{"compound": "K2LiUSe4 (potassium lithium uranium selenide)", "space_group": "No. 10", "method": "r²SCAN+rVV10", "band centre from the valence band top (filled shells, Se 4p) [eV]": -1.47}
{"compound": "BiInS (bismuth indium sulfide)", "space_group": "No. 12", "method": "r²SCAN+rVV10", "bulk modulus [GPa]": 20}